Simulation summary

Within DFT (PBEsol), a Zr-for-Ta substitution (Zr$_{Ta}$) (12-fold site) in Cu$_6$Ta$_7$ (space group No. 166) (1 in 28) is found to have an energy of substitution of 0.19 eV. A Cu-for-Ni substitution (Cu$_{Ni}$) in nickel carbide (Ni$_3$C) (space group No. 182) (1 in 18) was studied in HSE06 hybrid DFT (remark: doubtful: it includes the strain energy of another functional's geometry), where its energy of substitution equals 0.37 eV. Within r2SCAN meta-GGA, a Nb-for-Sc substitution (Nb$_{Sc}$) (12-fold site) in Sc$_6$SiSn$_2$ (space group No. 157) (1 in 18) is found to have an energy of substitution of 0.57 eV. Pd substituting for Ca (site 1 of 2) in Ca3V2O8 (space group C2/m) (1 in 12) was studied in HSE06 hybrid DFT (remark: doubtful: the cell's symmetry or starting geometry may have kept it from a lower structure), where its energy of substitution equals 7.22 eV. Within OFR2, a Ge-for-S substitution (Ge$_{S}$) in hawleyite (cadmium sulphide) (1 in 16) (remark: doubtful: it includes the strain energy of another functional's geometry) is found to have an energy of substitution of 4.00 eV. A Pd-for-Mn substitution (Pd$_{Mn}$) in Cu3Au-type MnNi$_3$ (1 in 8) was studied in AM05 (remark: doubtful: it includes the strain energy of another functional's geometry), where its energy of substitution equals 0.88 eV. An As-for-P substitution (As$_{P}$) (next to 4 Sc, 4 Ti and 1 Zr) in P$_2$ScTi$_2$Zr (space group No. 107) (1 in 10) was studied in r2SCAN meta-GGA, where its energy of substitution equals 0.43 eV. Within HSE06 hybrid DFT, F substituting for O in Ca4OCl6 (space group P63mc) (1 in 4) (remark: doubtful: it includes the strain energy of another functional's geometry) is found to have an energy of substitution of 2.15 eV. Within r2SCAN+D3(BJ), an O-for-N substitution (O$_{N}$) (site 2 of 3) in CN$_2$Nb$_3$ (space group No. 187) (1 in 16) is found to have an energy of substitution of -1.91 eV. Within rev-vdW-DF2, a Cd-for-In substitution (Cd$_{In}$) (11-fold site) in CaIn$_5$Pt (space group No. 123) (1 in 20) (remark: doubtful: it includes the strain energy of another functional's geometry) is found to have an energy of substitution of 0.05 eV. Within PET-OMat-S+D3(BJ) (machine-learned potential), a Ga-for-Zn substitution (Ga$_{Zn}$) (site 6 of 6) in zinc oxide (ZnO) (space group No. 156) (1 in 18) is found to have an energy of substitution of -0.20 eV. Bi substituting for Te in Cu2NiZnTe4 (space group I-42m) (1 in 16) was studied in SevenNet-0 (machine-learned potential), where its energy of substitution equals 0.84 eV.